First-principles data

With r2SCAN meta-GGA, we obtain for trigonal Hf$_{3}$Zr$_{3}$Mo$_{4}$N$_{6}$S$_{8}$Br$_{6}$ (P3) a mass per unit volume of 5.62 g/cm³ and an energy of cohesion of 5.50 eV atom⁻¹.
With DFT (PBEsol), we obtain for trigonal Rh$_{2}$In$_{2}$Sn (P3m1) a mass per unit volume of 9.75 g/cm³, a formation energy ΔE$_{cp}$ relative to the most competing phases of 28 meV atom⁻¹ and a Fermi-level density of states of 0.45 per eV per atom.
Calculations on Li2HfN2 (P-3m1) with r2SCAN meta-GGA yield a mass per unit volume of 7.41 g/cm³ and an energy of cohesion of 5.18 eV atom⁻¹.
Calculations on rhombohedral Ba$_{9}$Pd$_{6}$O$_{2}$ (R-3) with DFT (PBEsol) yield a mass per unit volume of 6.38 g/cm³, a formation energy ΔE$_{cp}$ relative to the most competing phases of 57 meV atom⁻¹ and a Fermi-level density of states of 0.59 per eV per atom.
Calculations on CoNi7 (P21/m) with r2SCAN meta-GGA yield a mass per unit volume of 9.19 g/cm³, a formation energy ΔE$_{cp}$ relative to the most competing phases of 36 meV atom⁻¹, an energy of cohesion of 4.63 eV atom⁻¹ and a Fermi-level density of states of 1.07 per eV per atom.
Calculations on Mg11As4Se5 (R-3m) with r2SCAN meta-GGA yield a mass per unit volume of 3.80 g/cm³, a formation energy ΔE$_{cp}$ relative to the most competing phases of 66 meV atom⁻¹ and an energy of cohesion of 3.21 eV atom⁻¹.
Calculations on tetragonal ScMo$_{3}$ (P4/nmm) with DFT (PBEsol) yield a mass per unit volume of 8.10 g/cm³, a formation energy ΔE$_{cp}$ relative to the most competing phases of 0 meV atom⁻¹ and a Fermi-level density of states of 0.40 per eV per atom.
With r2SCAN+rVV10, we obtain for orthorhombic Ba$_{6}$PtBi$_{2}$ (Immm) a mass per unit volume of 6.45 g/cm³, a formation energy ΔE$_{cp}$ relative to the most competing phases of 118 meV atom⁻¹, an energy of cohesion of 3.53 eV atom⁻¹ and a Fermi-level density of states of 0.44 per eV per atom.